Computed values

1. gas-phase ion-pair formation e⁻ + AuMe(CNMe) → Au(CNMe)⁺ + CH3⁻ + e⁻, CNMe: methyl isocyanide: PBE0-D3(BJ)//ωB97X-D3(BJ) (remark: not checked against measurements) thermochemical threshold energy at 0 K 9.86 eV